Relaxed structures from a DFT study of the aqueous cleavage of the Zn-O bond of Zn(OH)(H2O)2-OIn(OH)2(H2O) (a cluster model of an oxide of In, Ga, Zn or Sn, such as IGZO or ITO) by F⁻; 3 further explicit waters

They can include metastable forms and fragments. Learned potentials proposed many of the starting structures.

An intermediate (1 F, 15 H, 1 In, 10 O and 1 Zn atoms, charge -1, singlet), relaxed in B3LYP-D4 in a continuum of water:
28
pbc="F F F"
O -0.991 0.802 0.843
In 0.689 0.698 -0.78
O -0.853 1.233 -2.198
O 2.376 0.498 -2.049
O 0.202 -1.413 -1.118
Zn -1.683 -1.994 -0.925
O -2.658 -0.521 -2.002
O 0.308 -2.035 2.286
O -1.951 -1.595 0.971
F -2.183 -3.686 -1.638
O 1.922 2.18 2.401
O 1.099 2.668 -0.038
O 1.857 -0.187 1.032
H -1.44 -0.101 0.974
H -1.186 2.122 -2.003
H 0.615 -2.932 2.087
H 2.672 1.376 -2.328
H -1.954 0.245 -2.126
H -0.582 -1.953 1.831
H -2.927 -0.799 -2.89
H -2.834 -1.77 1.325
H -0.594 1.025 1.699
H 1.646 2.484 1.476
H 1.974 0.557 1.674
H 2.796 2.568 2.554
H 1.795 3.065 -0.582
H 1.309 -0.872 1.501
H 0.575 -1.664 -1.976

The products' complex (1 F, 15 H, 1 In, 10 O and 1 Zn atoms, charge -1, singlet), relaxed in B3LYP-D4 in a continuum of water:
28
pbc="F F F"
O 2.145 0.92 -0.439
In 0.838 -0.128 -1.725
O 1.565 -1.953 -0.881
O 1.375 -0.179 -3.736
O -1.184 -0.729 -1.43
Zn -0.937 1.472 1.549
O -2.063 -0.07 0.818
O -0.91 2.829 0.163
O 0.911 0.688 1.804
F -1.658 1.898 3.265
O 1.156 -2.008 1.686
O -0.034 1.996 -2.083
O -1.522 -2.428 2.268
H 2.186 1.85 -0.706
H 1.089 -2.698 -1.277
H -1.723 -0.35 -0.143
H 1.824 -1.017 -3.922
H -3.002 0.155 0.729
H -0.406 3.609 0.437
H -1.743 -0.276 -2.08
H 1.445 0.846 0.944
H 0.95 -0.298 1.909
H 1.339 -2.031 0.683
H 1.921 -2.419 2.114
H -0.399 2.357 -1.182
H -0.787 1.988 -2.694
H -1.827 -1.619 1.807
H -0.55 -2.404 2.121

The reactants' complex (1 F, 15 H, 1 In, 10 O and 1 Zn atoms, charge -1, singlet), relaxed in B3LYP-D4 in a continuum of water:
28
pbc="F F F"
O 1.651 0.535 0.842
In -0.157 -0.451 0.247
O -1.762 -1.688 -0.35
O 1.196 -1.771 -1.154
O -0.413 0.976 -1.397
Zn -0.365 2.901 -0.957
O -1.448 3.022 0.787
O 0.307 -2.119 1.804
O -1.102 -4.315 -0.452
F 1.447 -3.828 0.321
O -0.803 4.35 -2.107
O -1.276 0.679 1.699
O 1.526 2.856 -0.146
H 2.428 0.054 0.524
H -2.062 -1.407 -1.228
H 1.394 -2.624 -0.649
H 2.055 -1.356 -1.326
H -1.175 0.736 -1.944
H 0.799 -2.858 1.319
H 0.918 -1.792 2.483
H -1.387 -3.361 -0.438
H -2.381 3.25 0.661
H -0.156 -4.263 -0.184
H -0.337 4.269 -2.951
H -0.797 0.708 2.541
H -1.422 2.065 1.215
H 1.676 3.515 0.549
H 1.643 1.916 0.294
